[DFT-PBEsol] ordered Mg0.75Zn0.25HfN2 (#5) (remark: doubtful: it relaxed to a cell whose proportions differ from the given one's by over 8%): absorption edge at α = 10 μm⁻¹ = 3.473 eV, reflectance at 589 nm = 21.30 %, n at 589 nm = 2.715, extinction coefficient k at 589 nm = 0.000, n at 193 nm = 2.175, extinction coefficient k at 193 nm = 2.351
[DFT-PBEsol] K3AgH4 (#44): absorption edge at α = 10 μm⁻¹ = 2.802 eV, reflectance at 589 nm = 16.61 %, n at 589 nm = 2.376, extinction coefficient k at 589 nm = 0.016, n at 193 nm = 1.141, extinction coefficient k at 193 nm = 0.904
[DFT-r2SCAN] Al2InGa3PAs5 (#146): absorption edge at α = 10 μm⁻¹ = 2.460 eV, reflectance at 589 nm = 33.23 %, n at 589 nm = 3.713, extinction coefficient k at 589 nm = 0.179, n at 193 nm = 1.338, extinction coefficient k at 193 nm = 2.722
[DFT-PBEsol] Ba3PdO4 (I4/mmm): absorption edge at α = 10 μm⁻¹ = 3.094 eV, reflectance at 589 nm = 21.18 %, n at 589 nm = 2.705, extinction coefficient k at 589 nm = 0.020, n at 193 nm = 1.894, extinction coefficient k at 193 nm = 1.242